| Crystal | Symmetry | Method | Result |
|---|---|---|---|
| Zn₆S₄SeTe | P3m1, trigonal | Stillinger-Weber (force field) | minimum optical phonon frequency ω_min at the Γ point (imaginary modes negative) 39.60 cm⁻¹ |
| InGaAlN₃ | Cm, monoclinic | r²SCAN | minimum optical phonon frequency ω_min at the Γ point (imaginary modes negative) 139.8 cm⁻¹; average κL at 300 K 72.79 W/(m·K); average lattice thermal conductivity of the isotopically pure crystal at 300 K 74.60 W/(m·K) |